Relaxed structures from a DFT study of the N vacancy at the threading edge (a-type) dislocation in GaN (P63mc)

They can include metastable forms and reference structures, such as a clean host or a free molecule. Learned potentials proposed many of the starting structures, and made any amorphous part.

The defect in the dipole's cell (Ga340N339, charge -3), relaxed in r2SCAN:
679
Lattice="27.1075 0 -0.0001 1.6682 27.6389 -0.0003 0 0 10.3674" pbc="T T T"
Ga 19.444 0.132 0
Ga 16.076 0.29 0.007
Ga 26.219 0.366 0
Ga 12.671 0.52 0.005
Ga 2.525 0.558 0.003
Ga 5.921 0.71 0.004
Ga 9.281 0.699 0.005
Ga 17.825 2.92 0.001
Ga 21.127 2.872 0
Ga 24.445 2.935 -0.001
Ga 0.72 3.104 0.001
Ga 14.477 3.077 0.003
Ga 4.143 3.305 0.002
Ga 11.069 3.298 0.003
Ga 7.609 3.473 0.005
Ga 18.036 8.437 -0.001
Ga 24.282 8.418 -0.001
Ga 27.388 8.538 0.002
Ga 14.953 8.569 0.001
Ga 3.315 8.746 0.003
Ga 11.939 8.774 0.002
Ga 1.647 11.471 0
Ga 3.057 14.462 0
Ga 12.209 14.503 0
Ga 6.096 14.62 0.002
Ga 9.17 14.632 0.002
Ga 4.549 17.342 0.003
Ga 7.634 17.407 0.004
Ga 10.721 17.37 0.003
Ga 2.937 20.057 0.001
Ga 12.325 20.102 0.003
Ga 6.062 20.152 0.004
Ga 9.2 20.167 0.005
Ga 20.629 22.112 0.014
Ga 14.061 22.791 -0.001
Ga 4.391 22.851 0
Ga 7.619 22.913 0.003
Ga 10.84 22.893 0.002
Ga 22.762 24.957 0
Ga 19.345 25.101 0.013
Ga 15.92 25.39 0.001
Ga 2.595 25.465 -0.001
Ga 5.945 25.601 0.001
Ga 9.255 25.64 0.003
Ga 12.566 25.567 0.002
N 18.033 8.441 1.949
N 21.156 8.385 1.948
N 24.286 8.42 1.949
N 27.395 8.547 1.949
N 14.943 8.581 1.95
N 3.324 8.765 1.943
N 11.925 8.795 1.942
N 6.149 9.169 1.896
N 9.107 9.187 1.894
N 19.638 11.201 1.935
N 22.697 11.181 1.934
N 16.606 11.336 1.94
N 25.743 11.285 1.94
N 1.64 11.489 1.941
N 13.615 11.541 1.941
N 4.574 11.795 1.929
N 10.682 11.821 1.929
N 7.627 11.928 1.925
N 21.175 13.951 1.91
N 24.19 14.022 1.923
N 18.17 14.085 1.924
N 27.18 14.223 1.935
N 15.192 14.302 1.936
N 3.043 14.481 1.938
N 12.217 14.522 1.938
N 6.088 14.634 1.938
N 9.172 14.646 1.938
N 19.708 16.816 1.898
N 22.664 16.755 1.903
N 25.624 16.938 1.913
N 16.761 17.058 1.919
N 1.494 17.194 1.936
N 13.768 17.254 1.937
N 4.542 17.353 1.942
N 7.631 17.415 1.945
N 10.719 17.38 1.943
N 23.882 19.595 1.895
N 18.532 19.764 1.918
N 26.93 19.891 1.931
N 15.436 19.972 1.938
N 2.926 20.06 1.944
N 12.328 20.106 1.947
N 6.057 20.153 1.949
N 20.571 22.325 1.917
N 25.03 22.514 1.909
N 17.288 22.604 1.941
N 28.271 22.706 1.943
N 19.452 0.123 1.971
N 22.803 0.143 1.968
N 16.061 0.285 1.972
N 26.229 0.337 1.963
N 2.528 0.529 1.966
N 12.659 0.5 1.969
N 5.919 0.693 1.972
N 9.273 0.684 1.974
N 17.826 2.908 1.967
N 21.13 2.862 1.964
N 24.45 2.917 1.965
N 0.726 3.076 1.965
N 14.469 3.061 1.969
N 4.144 3.275 1.971
N 11.062 3.273 1.974
N 7.605 3.467 1.986
N 19.519 5.622 1.96
N 22.766 5.618 1.959
N 16.262 5.707 1.963
N 26.039 5.696 1.962
N 2.262 5.861 1.966
N 12.951 5.874 1.969
N 5.683 6.133 1.979
N 9.537 6.152 1.98
N 9.198 20.169 1.95
N 4.392 22.84 1.952
N 14.054 22.784 1.953
N 7.616 22.905 1.956
N 10.834 22.886 1.956
N 22.819 24.953 1.975
N 19.301 25.137 1.975
N 26.32 25.238 1.958
N 2.605 25.437 1.958
N 15.894 25.375 1.962
N 5.945 25.582 1.962
N 9.249 25.626 1.965
N 12.552 25.554 1.964
Ga 21.165 15.785 2.543
Ga 19.469 1.97 2.594
Ga 22.789 1.991 2.592
Ga 16.119 2.115 2.598
Ga 26.17 2.166 2.594
Ga 12.729 2.331 2.6
Ga 2.471 2.36 2.598
Ga 5.904 2.545 2.602
Ga 9.308 2.537 2.603
Ga 17.873 4.749 2.594
Ga 21.138 4.703 2.593
Ga 24.414 4.758 2.593
Ga 0.632 4.906 2.595
Ga 14.57 4.894 2.596
Ga 4.028 5.104 2.602
Ga 11.188 5.105 2.602
Ga 7.608 5.325 2.64
Ga 16.442 7.547 2.595
Ga 19.577 7.465 2.593
Ga 22.729 7.46 2.593
Ga 25.88 7.535 2.595
Ga 1.892 7.682 2.598
Ga 13.345 7.697 2.598
Ga 4.92 7.891 2.6
Ga 10.336 7.908 2.599
Ga 21.161 10.228 2.588
Ga 18.086 10.286 2.59
Ga 24.245 10.262 2.59
Ga 15.049 10.429 2.593
Ga 27.304 10.39 2.594
Ga 3.208 10.604 2.594
Ga 12.054 10.638 2.593
Ga 6.131 10.96 2.595
Ga 9.133 10.975 2.594
Ga 19.641 13.042 2.578
Ga 22.693 13.019 2.578
Ga 25.73 13.127 2.585
Ga 16.63 13.186 2.584
Ga 1.627 13.334 2.59
Ga 13.645 13.391 2.589
Ga 4.6 13.608 2.595
Ga 10.669 13.634 2.595
Ga 7.634 13.727 2.596
Ga 18.188 15.941 2.565
Ga 24.172 15.862 2.568
Ga 27.172 16.065 2.585
Ga 15.222 16.157 2.584
Ga 3.054 16.312 2.592
Ga 12.221 16.354 2.593
Ga 6.1 16.453 2.596
Ga 9.172 16.466 2.596
Ga 22.347 18.611 2.558
Ga 20.002 18.693 2.563
Ga 25.49 18.751 2.565
Ga 16.937 18.905 2.566
Ga 1.416 19.029 2.584
Ga 13.859 19.093 2.587
Ga 4.512 19.183 2.592
Ga 7.633 19.244 2.594
Ga 10.756 19.211 2.593
Ga 18.911 21.592 2.567
Ga 26.725 21.715 2.581
Ga 15.647 21.801 2.584
Ga 2.809 21.889 2.587
Ga 12.431 21.939 2.59
Ga 6.019 21.985 2.591
Ga 9.226 22.002 2.592
Ga 20.96 24.036 2.6
Ga 24.634 24.301 2.584
Ga 17.548 24.404 2.587
Ga 28.062 24.522 2.585
Ga 14.194 24.61 2.589
Ga 4.305 24.67 2.589
Ga 7.608 24.74 2.592
Ga 10.891 24.721 2.592
Ga 22.78 26.824 2.591
Ga 19.391 26.953 2.598
Ga 26.221 27.062 2.589
Ga 15.99 27.195 2.596
Ga 2.53 27.263 2.592
Ga 5.921 27.421 2.594
Ga 12.607 27.39 2.595
Ga 9.265 27.469 2.596
Ga 7.634 8.448 2.723
Ga 23.769 21.304 2.671
N 16.448 7.541 4.541
N 19.579 7.462 4.541
N 22.73 7.459 4.541
N 25.877 7.532 4.54
N 1.877 7.673 4.537
N 13.363 7.683 4.538
N 4.889 7.867 4.528
N 10.371 7.881 4.528
N 7.636 8.159 4.516
N 21.162 10.21 4.53
N 24.253 10.244 4.532
N 18.079 10.265 4.532
N 15.039 10.403 4.535
N 27.316 10.368 4.535
N 3.222 10.581 4.533
N 12.043 10.613 4.533
N 6.148 10.916 4.513
N 9.119 10.932 4.511
N 19.633 13.01 4.516
N 22.702 12.99 4.516
N 16.608 13.15 4.524
N 25.753 13.095 4.524
N 1.655 13.302 4.531
N 13.621 13.358 4.532
N 4.622 13.58 4.527
N 10.651 13.606 4.527
N 7.635 13.703 4.524
N 21.166 15.743 4.475
N 24.211 15.816 4.498
N 18.155 15.888 4.5
N 27.212 16.024 4.523
N 15.188 16.115 4.527
N 3.081 16.285 4.531
N 12.197 16.326 4.532
N 6.11 16.434 4.533
N 9.164 16.447 4.534
N 22.61 18.545 4.524
N 19.767 18.624 4.535
N 25.618 18.716 4.487
N 16.812 18.862 4.501
N 1.471 19.008 4.527
N 13.804 19.069 4.531
N 4.533 19.17 4.537
N 7.633 19.234 4.54
N 10.734 19.197 4.539
N 23.739 21.36 4.491
N 18.729 21.59 4.5
N 26.765 21.721 4.533
N 15.584 21.803 4.54
N 2.831 21.894 4.542
N 12.405 21.941 4.545
N 6.024 21.989 4.546
N 9.217 22.005 4.547
N 24.659 24.346 4.549
N 28.073 24.554 4.549
N 19.468 2.006 4.561
N 22.797 2.025 4.558
N 16.116 2.15 4.561
N 26.177 2.205 4.555
N 2.475 2.397 4.561
N 12.722 2.37 4.564
N 5.904 2.571 4.572
N 9.302 2.564 4.573
N 21.141 4.721 4.552
N 17.873 4.768 4.554
N 24.417 4.778 4.552
N 0.63 4.932 4.554
N 14.573 4.915 4.556
N 4.026 5.133 4.564
N 11.188 5.132 4.566
N 7.605 5.337 4.598
N 21.013 24.122 4.565
N 17.532 24.465 4.553
N 14.178 24.641 4.553
N 4.31 24.693 4.552
N 10.882 24.74 4.554
N 7.607 24.758 4.554
N 22.792 26.875 4.566
N 19.393 26.996 4.565
N 26.233 27.112 4.553
N 15.978 27.245 4.559
N 2.538 27.303 4.555
N 5.924 27.45 4.56
N 12.596 27.423 4.561
N 9.262 27.494 4.562
Ga 19.718 16.832 5.127
Ga 22.65 16.759 5.125
Ga 24.026 19.61 5.119
Ga 18.407 19.786 5.133
Ga 19.443 0.131 5.183
Ga 22.79 0.157 5.181
Ga 16.077 0.289 5.188
Ga 26.22 0.367 5.184
Ga 12.671 0.521 5.188
Ga 2.526 0.559 5.186
Ga 5.921 0.71 5.188
Ga 9.281 0.699 5.188
Ga 17.825 2.919 5.185
Ga 21.127 2.871 5.183
Ga 24.445 2.935 5.182
Ga 0.72 3.104 5.185
Ga 14.478 3.076 5.186
Ga 4.143 3.305 5.186
Ga 11.069 3.298 5.187
Ga 7.609 3.473 5.188
Ga 19.521 5.627 5.182
Ga 22.762 5.625 5.182
Ga 16.269 5.712 5.182
Ga 26.031 5.707 5.181
Ga 2.253 5.873 5.178
Ga 12.964 5.88 5.179
Ga 5.687 6.157 5.176
Ga 9.542 6.176 5.176
Ga 18.036 8.437 5.182
Ga 21.155 8.385 5.181
Ga 24.282 8.418 5.182
Ga 27.388 8.537 5.185
Ga 14.952 8.568 5.185
Ga 3.316 8.746 5.186
Ga 11.939 8.774 5.186
Ga 6.181 9.115 5.167
Ga 9.081 9.132 5.166
Ga 19.635 11.199 5.176
Ga 22.696 11.18 5.177
Ga 16.604 11.326 5.179
Ga 25.746 11.275 5.18
Ga 1.647 11.47 5.183
Ga 13.612 11.522 5.182
Ga 4.594 11.769 5.182
Ga 10.668 11.795 5.181
Ga 7.63 11.906 5.181
Ga 21.17 13.965 5.163
Ga 24.191 14.018 5.168
Ga 18.167 14.085 5.167
Ga 27.19 14.201 5.177
Ga 15.188 14.284 5.176
Ga 3.058 14.461 5.183
Ga 12.209 14.503 5.183
Ga 6.097 14.62 5.185
Ga 9.17 14.632 5.185
Ga 25.629 16.918 5.166
Ga 16.767 17.045 5.166
Ga 1.504 17.176 5.178
Ga 13.768 17.239 5.18
Ga 4.55 17.342 5.185
Ga 7.635 17.407 5.187
Ga 10.72 17.37 5.186
Ga 26.97 19.884 5.164
Ga 15.407 19.968 5.172
Ga 2.941 20.056 5.181
Ga 12.323 20.102 5.184
Ga 6.063 20.152 5.186
Ga 9.199 20.167 5.187
Ga 20.626 22.122 5.237
Ga 25.022 22.517 5.15
Ga 17.294 22.617 5.178
Ga 28.273 22.718 5.174
Ga 14.06 22.792 5.182
Ga 4.393 22.852 5.183
Ga 7.619 22.913 5.186
Ga 10.84 22.893 5.186
Ga 22.759 24.954 5.183
Ga 19.35 25.097 5.199
Ga 26.298 25.27 5.18
Ga 15.919 25.392 5.186
Ga 2.596 25.465 5.182
Ga 5.945 25.602 5.185
Ga 9.255 25.64 5.187
Ga 12.565 25.568 5.185
Ga 21.238 19.756 5.297
N 22.69 16.648 7.045
N 24.093 19.567 7.036
N 26.229 0.337 7.147
N 2.529 0.53 7.149
N 21.131 2.864 7.148
N 24.45 2.917 7.148
N 0.726 3.076 7.149
N 19.52 5.622 7.143
N 22.766 5.617 7.143
N 16.261 5.707 7.147
N 26.039 5.694 7.145
N 18.032 8.44 7.132
N 21.156 8.383 7.131
N 24.287 8.417 7.132
N 27.397 8.543 7.133
N 14.942 8.58 7.133
N 3.325 8.763 7.126
N 11.925 8.795 7.126
N 6.149 9.168 7.08
N 9.107 9.187 7.078
N 19.637 11.196 7.118
N 22.698 11.175 7.118
N 16.604 11.331 7.123
N 25.748 11.274 7.122
N 1.643 11.484 7.125
N 13.614 11.539 7.125
N 4.576 11.793 7.113
N 10.681 11.82 7.112
N 7.627 11.927 7.109
N 21.174 13.942 7.096
N 24.204 13.993 7.103
N 18.164 14.072 7.105
N 27.187 14.21 7.117
N 15.189 14.297 7.119
N 3.047 14.478 7.121
N 12.215 14.52 7.121
N 6.089 14.632 7.121
N 9.171 14.645 7.122
N 19.701 16.751 7.054
N 25.645 16.919 7.104
N 16.754 17.057 7.11
N 1.508 17.191 7.119
N 13.76 17.253 7.121
N 4.549 17.353 7.126
N 7.632 17.415 7.128
N 10.716 17.38 7.127
N 18.366 19.801 7.07
N 27.007 19.896 7.11
N 15.371 19.981 7.115
N 2.956 20.065 7.125
N 12.305 20.11 7.129
N 6.066 20.156 7.132
N 9.193 20.171 7.133
N 20.417 22.451 7.102
N 25.053 22.515 7.099
N 17.245 22.621 7.126
N 28.285 22.713 7.126
N 4.398 22.844 7.136
N 14.035 22.793 7.135
N 7.616 22.907 7.14
N 10.827 22.89 7.139
N 26.319 25.239 7.143
N 2.607 25.44 7.142
N 15.885 25.385 7.146
N 5.946 25.584 7.146
N 9.248 25.629 7.148
N 12.548 25.558 7.147
N 19.452 0.131 7.155
N 22.803 0.145 7.152
N 16.052 0.302 7.154
N 12.656 0.505 7.153
N 5.919 0.694 7.156
N 9.272 0.687 7.157
N 17.825 2.911 7.151
N 14.466 3.067 7.152
N 4.145 3.275 7.155
N 11.06 3.275 7.157
N 7.605 3.468 7.17
N 2.263 5.859 7.15
N 12.949 5.875 7.152
N 5.684 6.132 7.162
N 9.537 6.152 7.163
N 22.813 24.957 7.16
N 19.276 25.185 7.159
N 21.262 19.516 7.285
Ga 21.167 15.767 7.747
Ga 22.696 18.429 7.684
Ga 19.702 18.572 7.672
Ga 18.852 21.601 7.747
Ga 19.47 1.975 7.778
Ga 22.789 1.992 7.776
Ga 16.115 2.126 7.781
Ga 26.17 2.166 7.778
Ga 12.727 2.334 7.784
Ga 2.472 2.361 7.782
Ga 5.903 2.546 7.786
Ga 9.307 2.538 7.787
Ga 21.139 4.704 7.777
Ga 17.873 4.751 7.778
Ga 24.414 4.758 7.777
Ga 0.632 4.905 7.779
Ga 14.568 4.897 7.78
Ga 4.028 5.104 7.785
Ga 11.187 5.106 7.786
Ga 7.607 5.326 7.824
Ga 16.441 7.547 7.779
Ga 19.577 7.464 7.777
Ga 22.729 7.459 7.777
Ga 25.881 7.533 7.778
Ga 1.893 7.679 7.782
Ga 13.345 7.697 7.782
Ga 4.92 7.89 7.784
Ga 10.335 7.908 7.783
Ga 21.161 10.225 7.772
Ga 18.085 10.283 7.774
Ga 24.246 10.258 7.774
Ga 15.047 10.426 7.777
Ga 27.308 10.384 7.778
Ga 3.211 10.601 7.778
Ga 12.053 10.637 7.777
Ga 6.132 10.959 7.779
Ga 9.133 10.974 7.778
Ga 19.639 13.034 7.761
Ga 22.695 13.01 7.762
Ga 25.742 13.109 7.771
Ga 16.623 13.178 7.769
Ga 1.635 13.326 7.774
Ga 13.642 13.389 7.773
Ga 4.604 13.606 7.779
Ga 10.668 13.633 7.779
Ga 7.635 13.726 7.78
Ga 24.209 15.811 7.762
Ga 18.168 15.912 7.758
Ga 27.194 16.047 7.768
Ga 15.212 16.152 7.766
Ga 3.064 16.307 7.776
Ga 12.215 16.351 7.777
Ga 6.103 16.451 7.78
Ga 9.171 16.464 7.78
Ga 25.618 18.736 7.775
Ga 16.841 18.917 7.768
Ga 1.466 19.027 7.772
Ga 13.82 19.092 7.774
Ga 4.529 19.182 7.777
Ga 7.635 19.243 7.779
Ga 10.743 19.211 7.778
Ga 23.837 21.243 7.826
Ga 26.75 21.715 7.763
Ga 15.619 21.807 7.764
Ga 2.819 21.891 7.77
Ga 12.419 21.941 7.773
Ga 6.022 21.987 7.775
Ga 9.222 22.003 7.776
Ga 20.921 24.082 7.799
Ga 24.628 24.296 7.768
Ga 17.542 24.416 7.765
Ga 28.063 24.525 7.768
Ga 14.188 24.615 7.772
Ga 4.306 24.672 7.773
Ga 7.608 24.742 7.776
Ga 10.889 24.723 7.776
Ga 22.78 26.827 7.772
Ga 19.38 26.982 7.783
Ga 26.22 27.062 7.773
Ga 15.986 27.203 7.779
Ga 2.53 27.264 7.776
Ga 5.921 27.422 7.778
Ga 12.605 27.393 7.779
Ga 9.264 27.47 7.779
Ga 7.634 8.447 7.907
Ga 21.246 19.9 9.467
N 22.645 18.509 9.61
N 19.74 18.597 9.606
N 23.725 21.341 9.645
N 19.468 2.006 9.745
N 22.797 2.025 9.742
N 16.116 2.151 9.746
N 26.177 2.204 9.739
N 2.475 2.397 9.744
N 12.722 2.369 9.748
N 21.141 4.721 9.736
N 17.873 4.768 9.738
N 24.417 4.778 9.736
N 0.63 4.931 9.737
N 14.573 4.915 9.741
N 4.025 5.133 9.748
N 16.448 7.541 9.725
N 19.579 7.462 9.725
N 22.73 7.459 9.725
N 25.877 7.532 9.724
N 1.877 7.673 9.721
N 13.364 7.684 9.722
N 4.888 7.867 9.712
N 10.371 7.881 9.712
N 7.636 8.159 9.7
N 21.161 10.21 9.714
N 24.253 10.245 9.716
N 18.08 10.265 9.716
N 15.04 10.404 9.719
N 27.315 10.369 9.719
N 3.222 10.582 9.717
N 12.043 10.613 9.717
N 6.147 10.916 9.696
N 9.119 10.932 9.695
N 19.633 13.011 9.699
N 22.702 12.99 9.699
N 25.751 13.097 9.71
N 16.611 13.153 9.71
N 1.654 13.303 9.716
N 13.622 13.359 9.716
N 4.621 13.58 9.711
N 10.651 13.606 9.711
N 7.635 13.703 9.708
N 21.168 15.75 9.675
N 24.197 15.821 9.693
N 18.169 15.896 9.692
N 27.209 16.025 9.706
N 15.19 16.115 9.708
N 3.079 16.285 9.715
N 12.198 16.326 9.716
N 6.109 16.434 9.717
N 9.164 16.447 9.718
N 25.598 18.728 9.707
N 16.826 18.87 9.711
N 1.466 19.01 9.716
N 13.808 19.07 9.72
N 4.531 19.171 9.723
N 7.633 19.234 9.725
N 10.735 19.198 9.724
N 18.731 21.574 9.703
N 26.758 21.722 9.715
N 15.583 21.803 9.722
N 2.827 21.893 9.726
N 12.405 21.941 9.73
N 6.023 21.989 9.73
N 9.217 22.005 9.732
N 24.653 24.34 9.732
N 17.533 24.46 9.736
N 14.178 24.64 9.738
N 28.072 24.553 9.733
N 4.31 24.693 9.736
N 10.882 24.739 9.738
N 7.606 24.757 9.738
N 22.791 26.875 9.749
N 26.232 27.109 9.737
N 15.979 27.244 9.744
N 2.537 27.303 9.739
N 5.924 27.45 9.744
N 12.596 27.423 9.746
N 9.262 27.493 9.746
N 5.904 2.571 9.755
N 9.302 2.564 9.757
N 11.189 5.132 9.75
N 7.605 5.337 9.782
N 21.009 24.126 9.765
N 19.392 26.999 9.754
Ga 9.081 9.133 10.35
Ga 21.17 13.965 10.347
Ga 19.731 16.857 10.341
Ga 25.625 16.918 10.35
Ga 16.769 17.043 10.349
Ga 23.967 19.607 10.343
Ga 18.459 19.763 10.349
Ga 25.003 22.506 10.325
Ga 22.79 0.157 10.365
Ga 19.521 5.627 10.366
Ga 22.762 5.625 10.366
Ga 16.269 5.712 10.366
Ga 26.031 5.707 10.365
Ga 2.253 5.873 10.362
Ga 12.964 5.88 10.363
Ga 5.686 6.157 10.36
Ga 9.542 6.176 10.36
Ga 21.155 8.385 10.365
Ga 6.181 9.115 10.351
Ga 19.635 11.2 10.361
Ga 22.696 11.181 10.361
Ga 16.605 11.328 10.364
Ga 25.745 11.277 10.366
Ga 13.613 11.523 10.366
Ga 4.594 11.769 10.366
Ga 10.669 11.795 10.365
Ga 7.63 11.906 10.365
Ga 24.187 14.02 10.358
Ga 18.171 14.09 10.355
Ga 27.189 14.203 10.363
Ga 15.189 14.285 10.361
Ga 22.638 16.778 10.353
Ga 1.501 17.177 10.364
Ga 13.77 17.238 10.365
Ga 26.961 19.889 10.356
Ga 15.415 19.97 10.365
Ga 17.292 22.61 10.36
Ga 28.267 22.717 10.358
Ga 26.295 25.266 10.362
